Computed values

Compound  Case  Method  Remark  q_Bader of the kicked Si (before the kick) [e]  Mean Bader charge ⟨q_Si⟩ of its bonding partners before the recoil [e]
H/Si(100)-(2×1) (1 H per dimer atom) + HCl (2.5 nm⁻²)  recoil ejection of SiHCl from the surface, center-of-mass impulse on SiHCl along the outward normal, with its Si atom 3.12 Å below the highest atom and 2 Si-Si bonds to the substrate, cell area 1.18 nm², T = 0 K  DFT (r2SCAN)  Bader's method divides the host's own bonds unreliably  1.19  0.01